First-principles data

We ran PET-OMat-S (machine-learned potential) on Ga2AlBN4 (space group P-42m) and found that its softest optical mode frequency at q = 0 (negative if unstable) is 190.0 cm⁻¹.
We ran r²SCAN+D4 on In2Al2PAs3 (space group P-4m2) ((110)-plane biaxial strain: -1%) and found that its calculated energy band gap is 1.44 eV.
We ran GAM on Ca3AgIn2 (space group P4/mmm) and found that its calculated energy band gap is 0.00 eV.
When YRuCoB2 (space group I-4m2) is calculated with r2SCAN, the DOS near EF (about ±0.4 eV) is 0.370 states/eV per atom and the maximum zone-centre vibrational frequency of the computational cell is 726.2 cm⁻¹.